Computed values

[r2SCAN ΔSCF on r2SCAN+rVV10 geometries] bare InP(110), N atom (in H3N2; bonded to H and N, and to In of the surface) of the adsorbed product of the step N2H4 → NHNH2* + H* (N2H4 dissociates at a bond to H), coverage 0.68 per nm² (remark: its lab check passed, but had no case like this; the product may have lower forms): core-level N 1s binding energy (from the vacuum level of the adsorbate-free surface, calibrated to one measured line) = 402.66 eV
[r2SCAN ΔSCF on r2SCAN+rVV10 geometries] bare (0001)-oriented β-Si3N4 surface, N atom (in C6H18N3Ti; bonded to 2 C and Ti) of reacted Ti(NMe2)4 (split into C6H18N3Ti (on N and Si) and C2H6N (on Si)), surface coverage 0.67 nm⁻² (remark: its lab check passed, but had no case like this; the surface is metastable, as it has a lower form; other products may be lower): core-level N 1s binding energy (from the vacuum level of the adsorbate-free surface, calibrated to one measured line) = 403.38 eV, core-level N 1s binding-energy shift (relative to the substrate's own line) = 0.75 eV, initial-state part of the N 1s shift (relative to the substrate's own line) = 1.07 eV, final-state (screening) part of the N 1s shift (relative to the substrate's own line) = -0.32 eV
[r2SCAN ΔSCF on r2SCAN+rVV10 geometries] diamond(111) with a full monolayer of H, one on each top C, N atom (in C6H18HfN3; bonded to 2 C and Hf; one of 3 alike) of the adsorbed product of the step C-H* + Hf(NMe2)4 → C-Hf(NMe2)3* + HNMe2, surface coverage 1.14 nm⁻² (remark: its lab check passed, but had no case like this; the product may have lower forms): core-level N 1s binding energy (from the vacuum level of the adsorbate-free surface, calibrated to one measured line) = 402.51 eV
[PBEsol ΔSCF on r2SCAN+rVV10 geometries] clean (0001) face of Al2O3 in the alpha phase, N atom (bonded to H, and to O and Al of the surface; donating an H bond to O) of intact adsorbed NH, surface coverage 0.73 nm⁻² (remark: less sure, as electrons probably drifted into a level that the hole pulls down): core-level N 1s binding energy (from the vacuum level of the adsorbate-free surface, calibrated to one measured line) = 403.68 eV
[r2SCAN ΔSCF on r2SCAN+rVV10 geometries] bare (100) face of TiN, N atom (in C6H14N; bonded to 2 C, and to Ti of the surface) of the adsorbed product of the step SiH3(NiPr2) → SiH3* + NiPr2*, surface coverage 0.86 nm⁻² (remark: its lab check passed, but had no case like this; the product may have lower forms): core-level N 1s binding energy (from the Fermi level, calibrated to one measured line) = 397.65 eV, core-level N 1s binding-energy shift (relative to the substrate's own line) = 0.43 eV, initial-state part of the N 1s shift (relative to the substrate's own line) = -0.40 eV, final-state (screening) part of the N 1s shift (relative to the substrate's own line) = 0.83 eV
[r2SCAN ΔSCF on r2SCAN+rVV10 geometries] aminated monoclinic HfO2(001), with 3.8 bridging NH2 and 3.8 bridging OH per nm², surface N atom (bonded to 2 H and 2 Hf, and to Hf of the adsorbate; level with the adsorbate-free surface's top heavy atom) beside intact adsorbed Hf(NMe2)4, coverage 0.95 per nm² (remark: its lab check passed, but had no case like this; the surface is metastable, as it has a lower form; at best metastable, as a reacted form is lower): core-level N 1s binding energy (from the vacuum level of the adsorbate-free surface, calibrated to one measured line) = 402.31 eV
[PBEsol ΔSCF on r2SCAN+rVV10 geometries] pristine (001) facet of C54-type TiSi2, N atom (in C6H18N3Ti; bonded to 2 C and Ti, and to Ti of the surface; one of 2 alike) of reacted TiCp(NMe2)3 (split into C6H18N3Ti (on Si and Ti) and C5H5 (on Ti)), surface coverage 0.64 nm⁻² (remark: its lab check passed, but had no case like this; the thin slab distorts; the surface is metastable, as it has a lower form; other products may be lower): core-level N 1s binding energy (from the Fermi level, calibrated to one measured line) = 398.50 eV
[r2SCAN ΔSCF on r2SCAN+rVV10 geometries] uncovered (110) face of tantalum, N atom (in N2; bonded to N, and to 3 Ta of the surface; one of 2 alike) of reacted N2O (split into N2 (on Ta) and O (on Ta)), surface coverage 0.81 nm⁻² (remark: other products may be lower): core-level N 1s binding energy (from the Fermi level, calibrated to one measured line) = 398.08 eV
[HSE06 ΔSCF on r2SCAN+rVV10 geometries] hydroxylated (001) face of monoclinic-phase ZrO2 bearing 7.5 bridging OH groups per square nanometer, N atom (in C6H16HfN2; bonded to 2 C and Hf, and to Zr of the surface) of the adsorbed product of the step O-H* + O-Hf(NEtMe)3* → (O)2Hf(NEtMe)2* + HNEtMe (earlier: Hf(NEtMe)4 binds at O-H and loses NEtMe as HNEtMe), surface coverage 0.93 nm⁻² (remark: its lab check passed, but had no case like this; the product may have lower forms): core-level N 1s binding energy (from the vacuum level of the adsorbate-free surface, calibrated to one measured line) = 402.80 eV
[HSE06 ΔSCF on r2SCAN+rVV10 geometries] SiO2 (amorphous, dried, strained and exposed Si, free OH: 1.4/nm²), N atom (bonded to 2 C and Zr; one of 3 alike) of intact adsorbed Zr(NEtMe)4, surface coverage 0.69 nm⁻² (remark: its lab check passed, but had no case like this; one small patch, and a learned potential made the glass; the surface is metastable, as it has a lower form; at best metastable, as a reacted form is lower): core-level N 1s binding energy (from the vacuum level of the adsorbate-free surface, calibrated to one measured line) = 403.27 eV
[RPBE ΔSCF on r2SCAN+rVV10 geometries] bare W(110), N atom (bonded to N, and to 3 W of the surface) of intact adsorbed N2O, coverage 0.88 per nm² (remark: its lab check passed, but had no case like this; at best metastable, as a reacted form is lower): core-level N 1s binding energy (from the Fermi level, calibrated to one measured line) = 397.91 eV
[HSE06 ΔSCF on r2SCAN+rVV10 geometries] bare (110) face of GaAs, N atom (in C6H14N; bonded to 2 C, and to Ga of the surface) of the adsorbed product of the step SiH3(NiPr2) → SiH3* + NiPr2*, surface coverage 0.74 nm⁻² (remark: its lab check passed, but had no case like this; the product may have lower forms): core-level N 1s binding energy (from the vacuum level of the adsorbate-free surface, calibrated to one measured line) = 401.75 eV
[r2SCAN ΔSCF on r2SCAN+rVV10 geometries] Si(100)-(2×1), with one F on each dimer atom, N atom (bonded to 2 C and Zr, and to Si of the surface) of intact adsorbed ZrCp(NMe2)3, coverage 0.85 per nm² (remark: its lab check passed, but had no case like this; at best metastable, as a reacted form is lower): core-level N 1s binding energy (from the vacuum level of the adsorbate-free surface, calibrated to one measured line) = 404.88 eV
[PBEsol ΔSCF on r2SCAN geometries] amorphous HfO2 between TiN(001) electrodes with 5.2 more O per nm², N atom (bonded to 5 Ti at 2.06 to 2.10 Å; 3.0 Å from the defect's centre; 4.3 Å into the electrode from the electrode's other outer plane) at an N vacancy (4.3 Å into the electrode from the electrode's outer plane) in a stack (remark: atoms' shifts narrowly missed their lab check; one small model of the interface; the stack has a lower, rebuilt form; includes a wider rearrangement of the stack): core-level N 1s binding energy (from the Fermi level, calibrated to one measured line) = 396.88 eV, core-level N 1s binding-energy shift (relative to the mean line inside the electrode without the defect) = -0.62 eV, initial-state part of the N 1s shift (relative to the mean line inside the electrode without the defect) = -0.52 eV, final-state (screening) part of the N 1s shift (relative to the mean line inside the electrode without the defect) = -0.10 eV
[PBEsol ΔSCF on r2SCAN+rVV10 geometries] amorphous InGaZnO4 with 6.9 OH per nm², N atom (bonded to 3 C, and to Zn of the surface) of intact adsorbed (3-dimethylaminopropyl)dimethylindium, coverage 0.86 per nm² (remark: its lab check passed, but had no case like this; one small patch, and a learned potential made the glass; the surface is metastable, as it has a lower form; partly dissociated, with a bond stretched by over 18%; a bond of the surface opens): core-level N 1s binding energy (from the vacuum level of the adsorbate-free surface, calibrated to one measured line) = 404.93 eV
[PBEsol ΔSCF on r2SCAN+rVV10 geometries] AlN(0001) with 0.75 F per top-layer Al atom, N atom (bonded to 3 H, and to Al of the surface; donating 3 H bonds to F) of intact adsorbed NH3, surface coverage 1.00 nm⁻² (remark: its lab check passed, but had no case like this; the slab has an unscreened polarization field; the slab's own field lowers the top's lines by roughly 0.55 eV against the substrate's; a bond of the surface opens): core-level N 1s binding energy (from the vacuum level of the adsorbate-free surface, calibrated to one measured line) = 406.36 eV, core-level N 1s binding-energy shift (relative to the substrate's own line) = 2.89 eV